First-principles data

MACE-MPA-0 (machine-learned potential) gives Ti₂Ta₂Ru₅Al (Amm2) (-2% strain applied along the [001] axis) a strain energy per atom of 4.789 meV per atom and an axial stress under uniaxial loading (tensile positive) of -5.128 GPa.
PET-OMat-S (machine-learned potential) predicts that MnRu₂Al (I4/mmm) ((001) in-plane biaxial strain of -1%) has a strain energy per atom of 2.576 meV per atom and an average of the two in-plane principal stresses (tension taken as positive) of -3.174 GPa.
GGA-PBE predicts that a sheet of WS2 (+1.5% biaxial strain in its plane) has a strain energy per atom of 7.257 meV per atom and an avg. in-plane σ2D (tension > 0) of 2.569 N/m.
PET-OMat-S (machine-learned potential) gives Ta₆CN₂ (C2/m) ((001) in-plane biaxial strain of -1.2%) a strain energy per atom of 3.935 meV per atom and an average of the two in-plane principal stresses (tension taken as positive) of -3.980 GPa.
GFN1-xTB (tight binding) gives Bi2Te3 (R-3m) (-1% biaxial strain in the (0001) plane) a strain energy per atom of 0.797 meV per atom and an average of the two in-plane principal stresses (tension taken as positive) of -0.428 GPa.
SevenNet-l3i5 (machine-learned potential) gives Ge₂SiN₄ (P2₁/m) ((001) in-plane biaxial strain of -0.75%) a strain energy per atom of 1.474 meV per atom and an average of the two in-plane principal stresses (tension taken as positive) of -2.591 GPa.
GGA-PBEsol predicts that MgAg₆Cl₈ (Fm3̄m) ((110) in-plane biaxial strain of -0.8%) has a strain energy per atom of 0.366 meV per atom and an average of the two in-plane principal stresses (tension taken as positive) of -0.333 GPa.
PBE+D3(BJ) predicts that ordered ScTe₀.₅Se₀.₅ (P3m1) ((0001) in-plane biaxial strain of +1.6%) has a strain energy per atom of 3.256 meV per atom and an average of the two in-plane principal stresses (tension taken as positive) of 1.414 GPa.